* (001)-oriented monoclinic BaCuBSe3 surface in C2/m, No. 12, slab thickness = 7.1 Å: r2SCAN+D4+SOC computed smallest direct gap 1.439 eV
* tetragonal sodium chromate(VI) in I-42m, No. 121: GW (G₀W₀@r2SCAN) computed widest gap near the Fermi level 6.611 eV, computed gap between filled and empty levels 6.611 eV
* tetragonal BaAu2GaGe in P4/nmm, No. 129: vdW-DF3-opt2 density of states within about 0.2 eV of the Fermi level 0.485 states/eV per atom
* Ga4TeSeS2, sheet: HSEsol (remark: doubtful) ionization energy 5.88 eV
* (100)-oriented tetragonal BaAg2Al2 surface in P4/nmm, No. 129, slab thickness = 4.6 Å: GGA-PBEsol computed band gap 0.00 eV
* trigonal MoZnInF6 in P312, No. 149: N12 computed band gap 1.31 eV
* monoclinic La3PSe2 in C2/m, No. 12: PET-OMat-S (machine-learned potential) lowest optical phonon at the zone centre (negative if imaginary) 77.24 cm⁻¹
* tetragonal ZrTiZnGa in I-4m2, No. 119: GGA-PBEsol elastic Debye temperature 354.9 K